Formula	Case	Theory	Remark	C 1s XPS binding energy referred to the vacuum level of the surface before adsorption and calibrated to a single measured peak [eV]
β-Si$_3$N$_4$(0001) slab terminated by 6.0 NH$_2$ and 6.0 NH per square nanometer of surface	C atom (bonded to 3 H and C; one of 8 alike) of intact adsorbed Ti(OiPr)4, 0.67 nm⁻² coverage	PBEsol ΔSCF on r2SCAN+rVV10 geometries	its lab check passed, but had no case like this	289.04